Calculated properties

## SnO2 (P-31m)
r2SCAN+rVV10 results
enthalpy of formation: -1.84 eV atom⁻¹
expt.: SnO2 (tetragonal, P42/mnm): formation enthalpy = -1.995 eV/atom (298.15 K)

## Na2BaZnV2O8 (P-3m1)
DD-r2SCANH with spin-orbit coupling results
offset of the lowest direct gap above the band gap computed with DD-r²SCANH: 0.14 eV

## Th2PtSnGe2 (Imm2)
r2SCAN+rVV10 results
crystallographic density Dx: 10.86 g cm⁻³
crystal binding energy relative to isolated atoms: 5.91 eV atom⁻¹
DOS at the Fermi level: 0.25 per eV per atom

## BiTeCl (P63mc)
r2SCAN+rVV10 results
crystallographic density Dx: 6.23 g cm⁻³
decomposition energy (negative if stable): -27 meV atom⁻¹
crystal binding energy relative to isolated atoms: 2.84 eV atom⁻¹

## Li-doped (10^15 cm⁻³) CuI alloyed with 13% CuBr and grown at 350 °C with an anion share of 0.66
HSE (33% exact exchange) defect energies with mass action results
log10 of the hole concentration in cm⁻³: 19.53

## SrIF (Pnma)
r²SCAN results
volume: 28.2 A^3/atom

## CaMgSi2O6 (P-1)
r²SCAN results
calculated band-gap energy: 5.35 eV

## Ba4BiAs (P4/nmm), (001) surface
GGA-PBE results
work function φ: 1.88 eV